Calculated properties

We ran ωB97X-D3(BJ) on gaseous CHF2OCH3⁺ (doublet, cation of: difluoromethyl methyl ether) and found that its Hirshfeld spin density on the CH group is 0.01 and its spin population (Hirshfeld) of each fluorine atom is 0.01.
When gaseous Hacnac⁻ (doublet, anion of: 4-methylamino-3-penten-2-one) is calculated with ωB97X-D3(BJ) (remark: more diffuse functions might bind the anion more; the ion is at best metastable), the Hirshfeld spin density on the CH group is 0.00 and the Hirshfeld spin on O is 0.17.
We ran ωB97X-D3(BJ) on gaseous CH3CHFCH3⁺ (doublet, cation of: 2-fluoropropane) and found that its Hirshfeld spin density on the CH group is 0.29 and its Hirshfeld spin on F is 0.13.
When gaseous Hthd⁺ (doublet, cation of: 2,2,6,6-tetramethyl-3,5-heptanedione (enol)) is calculated with ωB97X-D3(BJ), the Hirshfeld spin density on the CH group is 0.59 and the Hirshfeld spin population on the O atom not bonded to H is 0.14.